(100) matlockite-type BaFI surface in P4/nmm, 9.2 Å film / HSE06 / ionization energy 5.88 eV
hafnium tantalum niobium carbide (Hf₃Ta₄NbC₈) in Cm, P on the C site (site 2 of 8), 1 in 24 / BEEF-vdW / DOS within ~0.4 eV of EF 0.290 states/eV per atom
GaInO₃ II, Pb on the In site, 16.7% Pb / r²SCAN+rVV10 / net spin magnetic moment per cell 0.938 μB / maximum local spin moment 0.198 μB
zirconium nickel silicide (ZrNi₃Si₂) in P6/mmm, Hf on the Zr site, 1 in 6 / MGGAC / DOS within ~0.4 eV of EF 0.464 states/eV per atom / spin polarization near the Fermi level -5.67 % / net spin magnetic moment per cell 10.45 μB / maximum local spin moment 0.402 μB
tantalum cobalt nickel silicide (TaCoNiSi₃) in R3m, Al on the Si site (next to 3 Co and 1 Ni), 1 in 12 / r²SCAN / DOS within ~0.4 eV of EF 0.186 states/eV per atom
cadmium zinc sulfide (CdZnS₂) in Pmn2₁ / PET-OMat-S+D3(BJ) (machine-learned potential) / formation energy per atom -0.76 eV/atom
barium yttrium osmium oxide (Ba₂YOsO₆) in Fm3̄m, Zr on the Y site, 1 in 4 / r²SCAN (remark: not the ground state) / unit-cell edge length a 8.334 Å / ⟨d⟩ from the doped site to its 6 NNs 2.127 Å / relative change in volume per atom -1.508 %
(112̄0) B₂Ga₃P₃Sb₂ surface in R3m, 5.6 Å film / r²SCAN / ionization energy 5.01 eV
intermetallic Ti₃Mo₁₃ in Amm2, vanadium on the Mo site (site 6 of 7), 1 in 26 / r²SCAN / substitution energy -0.02 eV
Bi₂GeSe₄ in R3̄m, two-dimensional crystal, 2 layers / rVV10 / cleavage energy 0.41 J/m^2
As₃Ga₈Sb₅ in Pm, neutral Ga monovacancy (site 3 of 8), 32-atom cell / r²SCAN / DOS within ~0.4 eV of EF 0.257 states/eV per atom
(110) intermetallic CrRh surface in P4/mmm, 5.5 Å film / r²SCAN / net magnetization 1.78 Bohr magnetons per atom